crystal; system; functional; remark; net Nb loading per cycle at T = 100 °C [atoms/nm²]; net Si loading per cycle at T = 100 °C [atoms/nm²]
thermal ALD of NbSi2 on Si-terminated NbSi2(10-12) from NbH3Cp2, then Si3H8; doses: 10 Pa for 2 s then 100 Pa for 10 s, with 5 s purges; a mean-field microkinetic model on rev-vdW-DF2 (worse than guessing on published processes); "this model missed its lab check; the model has no sink for the precursor's carbon, so any that stays limits growth; saturation is unsure, as dense layers rebuild the surface; no growth of NbSi2; that may be false, as this functional puts deposition too far uphill"; 0.00; 0.00